Calculated properties

- Ta₅Nb₄Pt [#123]: DFT (PBEsol) ΔE_f -0.1 eV/atom
- IrCo₂Pt [#166]: DFT (r2SCAN) ΔE_f 0.0 eV/atom
- AgCl₄ [#12]: r²SCAN+D3(BJ) ΔE_f -0.3 eV/atom
- W3Sn [Pm-3n]: MACE-MPA-0 (machine-learned potential) ΔE_f 0.4 eV/atom